Calculated properties

## monoclinic hafnium(IV) oxide, Sc at the Hf position next to Si at the Hf position (Sc$_\text{Hf}$–Si$_\text{Hf}$)
HSE results
binding energy (positive if they attract) (Sc_Hf(-1) + Si_Hf(+1) → Sc_Hf–Si_Hf(0)): 0.63 eV
binding energy (positive if they attract) (Sc_Hf(-1) + Si_Hf(0) → Sc_Hf–Si_Hf(-1)): 0.26 eV
binding energy (positive if they attract) (Sc_Hf(-1) + Si_Hf(-1) → Sc_Hf–Si_Hf(-2)): 0.15 eV